When AuCs3Ge4 [#59] (-1.5% [010] uniaxial strain) is calculated with PBEsol, the energy relative to the unstrained cell is 0.545 meV/atom and the uniaxial stress, positive in tension is -0.321 GPa.
When lead metatantalate [#51] is calculated with PBEsol, the calculated smallest direct gap is 3.102 eV.
When Ge3AsO4F3 [R3] (at 2 GPa) is calculated with optB88-vdW, the calculated band gap is 3.76 eV.
We ran r²SCAN on CoNi2InSb [P-6m2] (+1.5% uniaxial strain along [1-100]) and found that its volume is 15.4 Å³/atom.
We ran EV93 on Co4Fe3Ge2 [#164] and found that its density of states within about 0.2 eV of the Fermi level is 0.501 states/eV per atom, its spin polarisation near the Fermi level is -18.34 % and its largest spin moment on one atom is 2.843 μB.
When PdCo2Nb3Si3 [#156] is calculated with PBEsol+SOC, the calculated band gap is 0.00 eV.
When Sn2ZrS6 [#164] (keeping the ZrSn2Se6 lattice) is calculated with r2SCAN+D3(BJ), the mean distance to the nearest neighbour is 2.611 Å and the mean distance from the S site to its 3 nearest neighbours is 2.611 Å.
We ran MS2 on Cs2SiH6 [#225] (+1% [001] uniaxial strain) (remark: doubtful) and found that its hole mass (harmonic mean over directions) is 2.106 m_e.
We ran PBEsol on RuPu [#221] (+2.4% uniaxial deformation along [110], cell otherwise fixed) (remark: doubtful; without LO-TO splitting) and found that its highest zone-center phonon frequency is 119 cm-1.
We ran r²SCAN on Al5Ni3PtCo [#107] (ε_biax = -1.5% in the (001) plane) and found that its lattice constant a is 3.967 Å, its lattice constant c is 30.75 Å, its density is 7.753 g/cm³, its mean distance to the nearest neighbour is 2.461 Å, its shortest distance from Al to its first shell of neighbours is 2.442 Å and its longest distance from Al to its first shell of neighbours is 2.971 Å.
We ran HSE06 on Sc6AsP4Bi [C2/m] and found that its density of states within about 0.4 eV of the Fermi level is 0.105 states/eV per atom.
We ran HSE06 on Pb3Si3N8 [P-6] (+0.8% biaxial strain in the (0001) plane) and found that its volume is 13.9 Å³/atom.